Calculated properties

| crystal | space group | system | theory | remark | result |
|---|---|---|---|---|---|
| bare Ru(0001) | - | C atom (in C9H9O3Ru; bonded to O and Ru; one of 3 alike) of the adsorbed product of the step Ru(dmbd)(CO)3 → C9H9O3Ru* + H* (Ru(dmbd)(CO)3 dissociates at a C-H bond of one of the diene's methyls; dmbd = 2,3-dimethylbutadiene), coverage 0.99 per nm² | r2SCAN on r2SCAN+rVV10 geometries | the product may have lower forms; a charge-transfer final state, so the main line may lie higher | net Bader charge of the core-ionized carbon atom, core-hole charge included 0.32 e; increase in the adsorbate's Bader electron population with the core hole (an overestimate of the charge transfer) 0.90 |
| O-covered Mo(110) (0.50 ML, threefold sites, 2×1) | - | C atom (bonded to 3 H and S) of intact adsorbed MeSO3H, areal coverage of 0.89 per square nanometer | r2SCAN on r2SCAN+rVV10 geometries | at best metastable, as a reacted form is lower | Bader atomic charge q(C) in the electronic ground state -0.20 e; net Bader charge of the core-ionized carbon atom, core-hole charge included -1.17 e; increase in the adsorbate's Bader electron population with the core hole (an overestimate of the charge transfer) 0.25 |
| amorphous SiO2 with 4.1 OH per nm² | - | C atom (in a molecule with no bond to the surface; bonded to 2 H, O and C) of intact adsorbed BuOH, coverage 0.69 per nm² | r2SCAN on r2SCAN+rVV10 geometries | one small patch, and a learned potential made the glass; the surface is metastable, as it has a lower form | Bader atomic charge q(C) in the electronic ground state 0.48 e; net Bader charge of the core-ionized carbon atom, core-hole charge included -0.59 e; increase in the adsorbate's Bader electron population with the core hole (an overestimate of the charge transfer) 0.07 |
| clean TiN(100) slab | - | C atom (bonded to 2 H and 2 C; one of 2 alike) of intact adsorbed (benzene)(1,3-cyclohexadiene)ruthenium, areal coverage of 0.86 per square nanometer | r2SCAN on r2SCAN+rVV10 geometries | partly dissociated, with a bond stretched by over 18%; the hole is probably overscreened in this small cell; a charge-transfer final state, so the main line may lie higher | net Bader charge of the core-ionized carbon atom, core-hole charge included -1.04 e; increase in the adsorbate's Bader electron population with the core hole (an overestimate of the charge transfer) 0.76 |
| bare Si(100) in the p(2×2) buckled-dimer reconstruction | - | C atom (in CO; bonded to O, and to Si of the surface) of reacted Mo(CO)6 (split into C5MoO5 (on Si) and CO (on Si)), areal coverage of 0.85 per square nanometer | r2SCAN on r2SCAN+rVV10 geometries | other products may be lower; less sure, as electrons probably drifted into a level that the hole pulls down | net Bader charge of the core-ionized carbon atom, core-hole charge included 0.03 e; increase in the adsorbate's Bader electron population with the core hole (an overestimate of the charge transfer) 0.86 |
| clean α-Al₂O₃(0001) slab | - | C atom (bonded to 3 H and Si; C-Si 1.86 Å) of intact adsorbed SiMe3(OMe), areal coverage of 0.73 per square nanometer | r2SCAN on r2SCAN+rVV10 geometries | at best metastable, as a reacted form is lower | Bader atomic charge q(C) in the electronic ground state -0.73 e; net Bader charge of the core-ionized carbon atom, core-hole charge included -1.39 e; increase in the adsorbate's Bader electron population with the core hole (an overestimate of the charge transfer) 0.06 |
| pristine β-Si₃N₄(0001) | - | C atom (in C2H5S; bonded to 2 H, C and S) of reacted EtSH (split into C2H5S (on N and Si) and H (on Si)), areal coverage of 0.67 per square nanometer | r2SCAN on r2SCAN+rVV10 geometries | the surface is metastable, as it has a lower form; other products may be lower | Bader atomic charge q(C) in the electronic ground state -0.16 e; net Bader charge of the core-ionized carbon atom, core-hole charge included -1.10 e; increase in the adsorbate's Bader electron population with the core hole (an overestimate of the charge transfer) 0.35 |
| bare (111)-oriented iridium surface | - | C atom (in C4H10NSi; bonded to 3 H and C; one of 2 alike) of reacted SiH3(NEt2) (split into C4H10NSi (on Ir) and 3 × H (on Ir)), areal coverage of 0.98 per square nanometer | r2SCAN on r2SCAN+rVV10 geometries | other products may be lower | Bader atomic charge q(C) in the electronic ground state 0.03 e; highest minus lowest initial-state C 1s core-level shift (CLS) among like atoms 0.13 eV |
| 4H-silicon carbide | P6₃mc, hexagonal | phosphorus–phosphorus defect pair (P_Si–P_C), 4H structure, charge state 0, at the carbon site coordinated by 4 Si at 1.88 to 1.90 Å and the silicon site coordinated by 4 C at 1.88 to 1.89 Å | r²SCAN | - | mean Bader charge on 3 C atoms at 2.2 Å from the defect centre -2.51 e; mean Bader charge on 2 Si atoms at 2.8 Å from the defect centre 2.67 e; Bader partial charge q on one silicon atom lying 2.9 Å from the defect center 2.65 e; Bader partial charge q on one carbon atom lying 3.1 Å from the defect center -2.73 e; Bader partial charge q on one carbon atom lying 3.4 Å from the defect center -2.74 e; mean Bader charge on 3 Si atoms at 3.5 Å from the defect centre 2.73 e |
| clean RuAl(110) slab | - | C atom (in C6H15O3Si; bonded to 2 H, O and C; one of 3 alike) of reacted Si(OEt)4 (split into C6H15O3Si (on Al and Ru) and C2H5O (on Al and Ru)), areal coverage of 1.00 per square nanometer | r2SCAN on r2SCAN+rVV10 geometries | other products may be lower | Bader atomic charge q(C) in the electronic ground state 0.52 e; net Bader charge of the core-ionized carbon atom, core-hole charge included -0.61 e; increase in the adsorbate's Bader electron population with the core hole (an overestimate of the charge transfer) 0.58; highest minus lowest initial-state C 1s core-level shift (CLS) among like atoms 0.20 eV |
| am-InGaZnO₄ with a surface OH concentration of 6.9 per nm² | - | C atom (in C3H9Si; bonded to 3 H and Si; one of 3 alike) of reacted SiMe3Cl (split into C3H9Si (on O) and Cl (on In)), areal coverage of 0.86 per square nanometer | r2SCAN on r2SCAN+rVV10 geometries | one small patch, and a learned potential made the glass; the surface is metastable, as it has a lower form; other products may be lower | Bader atomic charge q(C) in the electronic ground state -0.72 e; net Bader charge of the core-ionized carbon atom, core-hole charge included -1.40 e; increase in the adsorbate's Bader electron population with the core hole (an overestimate of the charge transfer) 0.11; highest minus lowest initial-state C 1s core-level shift (CLS) among like atoms 0.19 eV |